DFT results

* Pnma LaYO3(100) on I4/mmm Ba2SnO4(001): r2SCAN+rVV10 work per unit area to separate the interface into two free surfaces 0.732 J/m^2, shortest interatomic distance across the interface 2.57 Å, interface dipole potential 1.46 eV
* P-3m1 Co2AlSi2(0001) on P6_3/mmc MnAs(10-11), lattice match 2: r2SCAN+rVV10 work per unit area to separate the interface into two free surfaces 2.16 J/m^2, shortest interatomic distance across the interface 2.41 Å, work function difference (film minus the substrate) 1.35 eV
* P4/mmm Ba2Nb5O9(001) on P-3m1 Ti2O(0001), lattice match 2: r2SCAN+rVV10 work per unit area to separate the interface into two free surfaces 2.75 J/m^2, shortest interatomic distance across the interface 2.02 Å, work function difference (film minus the substrate) -1.43 eV
* P2_1/m Nb2Se3(10-1) on Fm-3m Cu(110), lattice match 3: r2SCAN+rVV10 work per unit area to separate the interface into two free surfaces 1.31 J/m^2, shortest interatomic distance across the interface 2.33 Å, work function difference (film minus the substrate) 0.375 eV